First-principles data

Within r²SCAN, YRe2SiC (space group Cmcm) is found to have an average DOS within approximately ±0.2 eV of the Fermi level of 0.411 states/eV per atom.
Within PET-OMAD-S (machine-learned potential), WS3 (tungsten trisulfide) (space group Pm-3m) (biaxial ε∥ = -1.2%, (111) plane) (remark: without LO-TO splitting) is found to have a highest Γ-point phonon frequency of 412 cm^-1.
ScAl3O6 (space group Cm) was studied in GGA-PBEsol, where its hole effective mass (harmonic mean over directions) equals 3.692 m0.
B3N2P (space group Cm) (+2.4% uniaxial strain along [010], other dimensions held) was studied in LDA, where its electron effective mass m* equals 0.47 m0.
Within GGA-PBE, TaNb2C3 (space group R32) (ε_[0001] = -1.5%, uniaxial) is found to have an average DOS within approximately ±0.2 eV of the Fermi level of 0.802 states/eV per atom.
TiMo4Cr3N8 (space group P3m1) ((0001) in-plane biaxial strain of -4.5%, no out-of-plane cell relaxation) was studied in MACE-MPA-0 (machine-learned potential), where its E_strain equals 111.8 meV per atom and its mean in-plane stress σ∥ (positive = tensile) equals -47.07 GPa.
Within MACE-MPA-0 (machine-learned potential), CuAlCr2Te6 (space group R3) is found to have a frequency of the lowest Γ-point optical mode (negative values denote imaginary frequencies) of 45.18 cm^-1.
Sn (tin) (space group I-43d) was studied in LDA, where its theoretical bandgap equals 0.00 eV. Measurements on Sn (α, Fd-3m) find a band gap of 0.0 eV (300 K).